Simulation summary

At the r2SCAN+rVV10 level, the (100) surface of InGa7Se20 (Cm) shows a surface energy of 0.20 J/m².
According to DFT (PBEsol), an Er₆CoTe₂(001) slab (Amm2) (no spin) has a surface energy of 0.95 J/m².
According to r2SCAN meta-GGA, a CuInAl₄S₈(011̄5) slab (R3m) (remark: may be polar) has a surface energy of 0.58 J/m².
At the r2SCAN+rVV10 level, a Lu₃Pt₄(112̄0) slab (R3̄) shows a surface energy of 1.69 J/m².
According to r2SCAN meta-GGA, the (321) surface of LiNi3Ga4 (Im-3m) (no spin) has a surface energy of 1.05 J/m².
At the r2SCAN meta-GGA level, a RhSn(210) slab (P2₁3) shows a surface energy of 1.18 J/m².
According to r2SCAN meta-GGA, a Cu₇MgIn₈Te₁₆(100) slab (I4̄) has a surface energy of 0.31 J/m².
According to r2SCAN meta-GGA, a Mn₃CoSi(211) slab (P2₁3) has a surface energy of 2.03 J/m².
According to r2SCAN meta-GGA, a chalcopyrite zinc germanium diarsenide(211) slab has a surface energy of 0.77 J/m².
According to r2SCAN meta-GGA, an ε-iron monosilicide(110) slab (no spin) has a surface energy of 2.78 J/m².
According to r2SCAN meta-GGA, a HfZr₂N(110) slab (C222₁) has a surface energy of 2.06 J/m².
At the r2SCAN meta-GGA level, a Sr₂CuGeSi₂(011) slab (Fmmm) shows a surface energy of 1.01 J/m².
According to r2SCAN meta-GGA, the (11-20) surface of HoCo4Ni (P-6m2) has a surface energy of 2.01 J/m².
At the r2SCAN meta-GGA level, a BiMgO₃(21̄1̄3) slab (R3) (remark: may be polar) shows a surface energy of 0.66 J/m².
At the r2SCAN+rVV10 level, the (101) surface of BiAu3(NO2)4(NO3)16 (P-1) shows a surface energy of 0.23 J/m².
At the r2SCAN meta-GGA level, a BaAu₁₁Zn(110) slab (C2/m) shows a surface energy of 0.75 J/m².
At the DFT (PBEsol) level, the (011) surface of Mo4N3 (Imm2) shows a surface energy of 2.48 J/m².
At the r2SCAN+rVV10 level, an AgMg₂GaS₄(112) slab (I4̄2m) shows a surface energy of 0.87 J/m².
At the r2SCAN meta-GGA level, a DyGa₃(0001) slab (R3̄m) shows a surface energy of 1.04 J/m².
According to r2SCAN meta-GGA, the (001) surface of Pr3Pd4Ge4 (Immm) has a surface energy of 1.13 J/m².
According to r2SCAN meta-GGA, a HfMoN₂(112) slab (Pnma) has a surface energy of 2.08 J/m².
According to r2SCAN+rVV10, an ordered Hg₀.₂₅Zn₀.₇₅Se(001) slab (I4̄2m) has a surface energy of 0.53 J/m².
According to r2SCAN meta-GGA, a tetragonal dimanganese boride(110) slab has a surface energy of 2.71 J/m².
According to r2SCAN meta-GGA, a Sb₁₇S₂₇(001) slab (P1) has a surface energy of 0.12 J/m².